Simulation summary

With PBEsol, we obtain for Si: silicon with 1 Cu and 2 H added, and 1 Si removed, in charge state −1, structure 759f85 an energy relative to the initial configuration of 0.01 eV.
Calculations on HfO2: monoclinic HfO2 with 2 N and 1 Si added, and 1 Hf and 1 O removed, structure 4d3100 with DFT (r2SCAN) yield an energy relative to the initial configuration of -1.26 eV.